Ag₂HgS₄Si (space group Pmn2₁, orthorhombic), Zn dopant on a Hg site (Zn_Hg), 1 in 4; GGA-PBEsol; substitution energy E_sub -1.09 eV
NiAs-type AlAs, Zn dopant on an Al site (Zn_Al), 1 in 18; HSE06 hybrid DFT; substitution energy E_sub 1.01 eV
Ge₃Mo₂Si₃W (space group Cm, monoclinic), Mn dopant on a Mo site (Mn_Mo) (next to 6 Ge and 4 Si), 1 in 6; DFT-LDA (remark: doubtful: it includes the strain energy of another functional's geometry); substitution energy E_sub 1.01 eV
scheelite LaNbO₄, As dopant on a Nb site (As_Nb), 1 in 10; r2SCAN meta-GGA; substitution energy E_sub 4.98 eV
BiPtSe (space group P2₁3, cubic), Sb dopant on a Bi site (Sb_Bi), 1 in 8; r²SCAN-L (remark: doubtful: it includes the strain energy of another functional's geometry); substitution energy E_sub -0.20 eV
BeS₂Zn (space group P4̄m2, tetragonal), P dopant on a S site (P_S), 1 in 16; HSE06 hybrid DFT; substitution energy E_sub 2.80 eV
IrN₂ (space group P2₁/c, monoclinic), Cr dopant on an Ir site (Cr_Ir), 1 in 16; MACE-MPA-0 (machine-learned potential) (remark: doubtful); substitution energy E_sub -1.83 eV
AlAs₃Ga₃P (space group Pc, monoclinic), Be dopant on an Al site (Be_Al), 1 in 4; WC (remark: doubtful: it includes the strain energy of another functional's geometry); substitution energy E_sub 0.71 eV
MoVS3Se (space group P1), Ta substituting for Mo (next to 4 S and 2 Se), 1 in 4; vdW-DF (remark: doubtful: it includes the strain energy of another functional's geometry); substitution energy E_sub -0.78 eV
Nb4IrPd3Si4 (space group Pm), Ta substituting for Nb (site 3 of 4), 1 in 8; r2SCAN meta-GGA; substitution energy E_sub 0.24 eV
SeZr₂ (space group P6₃/mmc, hexagonal), Te dopant on a Se site (Te_Se), 1 in 8; GGA-PBEsol; substitution energy E_sub 1.31 eV
Hf2CN (space group R3m), Si substituting for C, 1 in 7; r²SCAN+D3(BJ)-ATM; substitution energy E_sub 2.27 eV